## Bi3SbAs2 (Cmc21)
HSE06, intrinsic part, bands filled at 300 K results
spin Hall conductivity σ_SH from the HSE06 hybrid functional: 22 ħ/e S/cm
HSE06 spin Hall conductivity with spin polarization parallel to the spin current: 29 ħ/e S/cm

## HfTa2C2 (R-3m)
HSE06, intrinsic part, bands filled at 300 K results
spin Hall conductivity σ_SH from the HSE06 hybrid functional: -894 ħ/e S/cm
HSE06 spin Hall conductivity with spin polarization parallel to the spin current: 31 ħ/e S/cm